clean Ru(0001) compared with amorphous SiO2 with an OH density of 4.1 nm⁻², initial uptake of dicobalt hexacarbonyl tert-butylacetylene with no inhibitor, 10 Pa precursor partial pressure | transition-state theory on r2SCAN+rVV10 (no better than guessing on published processes) (remark: this method missed its lab check on sticking probabilities; first steps on ideal surfaces, not a film's selectivity; one patch of a glass that a learned potential made; the slab has a lower form; this approach missed its lab check on selectivity; uptake on Ru(0001) may be too high; uptake on SiO2 is rough) | log10 of the uptake rate on Ru(0001) over that on SiO2 (250 °C): 11.8 | log10 of the uptake rate on Ru(0001) over that on SiO2 (350 °C): 10.6